Simulation summary

rMS-RPBEl predicts that Sn$_2$Ge$_3$Se$_2$Te$_3$(11$\bar{2}$0) surface in R3m (film thickness 8.3 Å) has an IP of 4.63 eV.
PET-OMAD-S (machine-learned potential) gives Nb$_3$W$_3$Al$_2$ in R32 an arithmetic mean of the Voigt and Reuss shear moduli of 86.09 GPa, a Hill-averaged Young's modulus of 224.6 GPa, a stiffness matrix element C11 of 301.6 GPa, a stiffness matrix element C12 of 130.7 GPa, a stiffness matrix element C13 of 143.6 GPa and a stiffness matrix element C33 of 284.4 GPa.
r2SCAN+rVV10 predicts that the neutral nickel vacancy (site 2 of 5) in Ni$_5$Cu$_7$ in Pmm2 (48 atoms/cell) has a DOS near E$_F$ (about ±0.4 eV) of 0.735 states/eV per atom, a near-E$_F$ spin polarization of -48.04 %, a net magnetic moment of the simulation cell (spin only) of 9.127 μB and a largest atomic spin magnetic moment of 0.659 μB.
M06-SX predicts that the neutral titanium vacancy in SrTiF$_5$ in C2/c (28 atoms/cell) has a theoretical widest gap in the density of states around E$_F$ of 5.030 eV, a theoretical electronic gap between occupied and empty levels of 5.030 eV, a net magnetic moment of the simulation cell (spin only) of 0.000 μB and a largest atomic spin magnetic moment of 0.000 μB.
MACE-MPA-0 (machine-learned potential) predicts that the (010) face of dicalcium manganate (Ca$_2$MnO$_4$) in Pbam (film thickness 9.2 Å) has a surface energy γ of 1.51 J m⁻².
r²SCAN gives BaYCo4P4 in P4/mmm a bulk modulus B$_0$ of 118 GPa.
HSE06 predicts that Cs$_2$MnSnTe$_4$(001) surface in Fddd (film thickness 6.3 Å) has a largest atomic spin magnetic moment of 4.536 μB.
r2SCAN+SOC gives tin on the gallium site (site 2 of 3) in La$_2$CuGa$_4$Al$_3$ in C222 (sublattice concentration 1/12) a DOS near E$_F$ (about ±0.4 eV) of 0.300 states/eV per atom.
HSE06 predicts that InGaTeS$_5$ in P1 has a theoretical energy band gap of 2.86 eV.
LDA gives a two-dimensional crystal of ordered W$_{0.6}$Mo$_{0.4}$S$_2$ in Cm (2L) (remark: doubtful) an IP of 5.43 eV.
SevenNet-l3i5 (machine-learned potential) predicts that Pd$_4$Au$_3$In$_2$ in C2/m has a bulk modulus B$_0$ of 134 GPa.
HSE06 gives Pd$_2$Ni in P$\bar{1}$ a theoretical energy band gap of 0.00 eV.
PBEsol gives Sc$_4$Co$_3$Cu in P4/mmm an average volume per atom of 15.0 Å3/atom.
r²SCAN gives a substitutional barium impurity at the potassium site (Ba(K)) (site 1 of 2) in BiK₂RbI₆ in No. 146 (1 out of 8) a net magnetic moment of the simulation cell (spin only) of 1 μB and a largest atomic spin magnetic moment of 0.169 μB.
HSE06 gives silicon on the indium site (site 3 of 3) in In$_3$Ga$_5$P$_2$As$_6$ in P1 (sublattice concentration 1/6) a theoretical widest gap in the density of states around E$_F$ of 0.876 eV and a theoretical electronic gap between occupied and empty levels of 0.000 eV.
PBEsol+D3 predicts that KNaSr$_2$Br$_6$ in R3 has a CBM effective mass of 0.35 m0.
PBEsol gives a film, in (100) orientation, of iridium(IV) oxide (IrO$_2$) (approximately 9 Å thick, with S on the outermost O sites) a vacuum work function of 5.38 eV.
LDA predicts that Sn$_5$PbO$_8$ in P$\bar{1}$ has an E$_{form}$ of -1.54 eV atom⁻¹.
r²SCAN predicts that Ga2B3P5 in Cm has an average volume per atom of 14.7 Å3/atom.
PBEsol predicts that chromium on the ruthenium site in ThCr2Si2-type BaRu$_2$As$_2$ (25% Cr substitution) has a DOS near E$_F$ (about ±0.4 eV) of 0.685 states/eV per atom, a near-E$_F$ spin polarization of -28.94 %, a net magnetic moment of the simulation cell (spin only) of 2.13 μB and a largest atomic spin magnetic moment of 2.190 μB.
r²SCAN gives Co$_2$AgAl(11$\bar{2}$0) surface in P$\bar{6}$m2 (film thickness 8.0 Å) a mean nearest-neighbour (NN) spacing of 2.452 Å, a film thickness t from the outermost nuclear positions of 7.100 Å and a smallest interatomic separation of 2.361 Å.
optB88-vdW predicts that PdSn(10$\bar{1}$0) surface in P6$_3$/mmc (film thickness 3.5 Å) (remark: doubtful: it includes the strain energy of another functional's geometry) has a surface energy γ of 1.00 J m⁻².
PBEsol predicts that Y$_2$Pt$_3$NiGe$_4$ in C222 (remark: doubtful: the k-mesh, or the interpolation on it, may be too coarse) has an a of 5.716 Å, a lattice parameter b of 5.745 Å and a cell parameter along the c axis of 10.68 Å.
PBEsol+DMFT predicts that Ti2Ir2Sn in P4/mbm has a maximum PM-phase persistent d-shell moment of 0.104 μB and a largest instantaneous d-shell moment m$_{inst}$ of 1.568 μB.